DFT results

Ga3PAs2 (100) surface in C2, no. 5, 17.8 Å film by vdW-DF-cx => ionization potential 4.90 eV
BiCsN in C2/m, no. 12, arsenic substitutional on nitrogen (AsN), 1 in 8 by hybrid DFT (HSE06) (remark: doubtful: it includes the strain energy of another functional's geometry) => energy of substitution 1.15 eV
Ag2Ni7 in P-31m, no. 162, neutral nickel-on-silver antisite defect (NiAg), 27-atom cell by hybrid DFT (HSE06) => N(E) within ~0.4 eV of EF 0.271 states/eV per atom, spin polarization around the Fermi energy -40.15 %, total magnetization of the cell 19.69 μ_B, largest atomic spin magnetic moment 1.054 μ_B
W3GeSi5 (110) surface in I4mm, no. 107, 4.6 Å film by PET-MAD-S 1.6 (machine-learned potential) => surface energy σ 2.17 J/m2
AlMoTiN in P63mc, no. 186, antimony substitutional on molybdenum (SbMo), 1 in 8 by hybrid DFT (HSE06) => energy of substitution 3.76 eV
ordered ZnSe0.5Te0.5 (110) surface in I-42d, no. 122, 10.4 Å film by r²SCAN+rVV10 => CBM depth below vacuum 3.44 eV
CoTiP (010) surface in Pnma, no. 62, 5.3 Å film by HSEsol (remark: doubtful: it includes the strain energy of another functional's geometry) => surface energy σ 3.12 J/m2
Cu2AuSiS4 in I-42m, no. 121 by AM05 (remark: doubtful: the average over energy may be far from the value at the Fermi level itself, and can even change the other way) => N(E) within ~0.4 eV of EF 0.503 states/eV per atom